First-principles data

Formula & Space group & System & Theory & Remark & Largest local magnetic moment on any atom [μB] & Lowest signed atom-resolved magnetic moment (positive along the largest moment) [μB] & Σμ_i over all atoms in the 12-atom cell [μB] \\
\hline
Al$_3$Ti (titanium trialuminide) & I4/mmm, tetragonal & free-standing (112) slab, 0.69 nm thick,, D022 structure, 3 atomic layers & RPBE on rescaled r²SCAN geometries & functionals differ widely on its moments & 0.51 & 0.00 & 1.34 \\